Calculated properties

ordered Sn$_{0.5}$Ge$_{0.5}$S$_{2}$ (P222$_{1}$, #17), superlattice period 2 + 2 by MACE-MPA-0 (machine-learned potential) => average volume per atom 27.3 A^3/atom
Ni$_{6}$MnBi (Fm$\bar{3}$m, #225), superlattice period 1 + 1 by LDA => average volume per atom 11.8 A^3/atom
ZrSeHI, 2D sheet by rev-vdW-DF2 (remark: doubtful) => E$_{vac}$ − E$_{VBM}$ 4.68 eV
Ti2CrCo (P4/mmm) by MACE-MPA-0 (machine-learned potential) => arithmetic mean of the Voigt and Reuss shear moduli 57.49 GPa, E$_{VRH}$ 154.9 GPa, stiffness matrix element C11 271.1 GPa, stiffness matrix element C12 119.8 GPa, stiffness matrix element C13 116.3 GPa, stiffness matrix element C33 270.1 GPa
ordered Zr$_{4}$CuAs$_{0.5}$P$_{0.5}$ (P422, #89), superlattice period 1 + 1 by PET-OMat-S (machine-learned potential) => bulk modulus 111 GPa
Zr$_{2}$CN (P4/mmm, #123), superlattice period 1 + 1 by GGA-PBEsol => theoretical E$_{g}$ 0.00 eV
Sc$_{4}$Au$_{2}$ZnAl (R$\bar{3}$m, #166) by HISS => theoretical E$_{g}$ 0.00 eV
CoGe (Pnma, #62) by PET-OMat-S (machine-learned potential) => ΔH$_{f}$ -0.21 eV/atom
Ti$_{4}$Fe$_{3}$Ir (P4/mmm, #123) by LDA => stiffness matrix element C13 185.1 GPa, stiffness matrix element C33 333.4 GPa, stiffness matrix element C44 70.30 GPa, largest local magnetic moment (spin contribution) 0.157 μ_B, Poisson's ratio from the Hill-averaged bulk and shear moduli 0.345, speed of sound (longitudinal, polycrystalline) 6.113 km s⁻¹
ScCoZn (Imma, #74) by GGA-PBEsol => average volume per atom 14.3 A^3/atom
Cs2AuCuSe2 (C2/m) by GGA-PBEsol => bulk modulus 16 GPa
ordered GeAs$_{0.5}$P$_{0.5}$ (Aem2, #39), superlattice period 4 + 4 by PET-OMat-S (machine-learned potential) => ΔH$_{f}$ 0.07 eV/atom
Pb$_{2}$Bi$_{2}$S$_{5}$, 2D sheet, 2L, parallel, top-layer S over bottom-layer Bi by TASK => electron affinity 4.62 eV
YScN$_{2}$ (P4/mmm, #123), superlattice period 1 + 1 by MS-B86bl => ΔH$_{f}$ -1.68 eV/atom
AgPtCu2 (P2/c), 4 + 4 superlattice by r²SCAN => mean interatomic distance between platinum and its 12 nearest neighbouring atoms 2.700 Å, mean interatomic distance between silver and its 12 nearest neighbouring atoms 2.725 Å
Ti4V (I4/m) by r²SCAN => density of states within about 0.4 eV of the Fermi energy 1.841 states/eV per atom